Calculated properties

Pd on Si's site in β-Si3N4 (space group P63/m) (charge -2, spin 1, about Cs symmetry, nucleus: Pd with 4 N at 2.03 to 2.06 Å, part of the defect and with the most spin) was studied in HSE06 hybrid DFT (remark: transition-metal guests' couplings missed their lab check; the orbital term is left out, and may be large), where its smallest principal ¹⁰⁵Pd hyperfine interaction constant by absolute value equals 29.9 MHz, its intermediate-magnitude principal value of the ¹⁰⁵Pd hyperfine tensor equals 58.9 MHz, its largest-magnitude principal value of the ¹⁰⁵Pd hyperfine tensor equals 66.7 MHz and its core-polarization contribution to the ¹⁰⁵Pd Fermi-contact hyperfine term equals 20.5 MHz.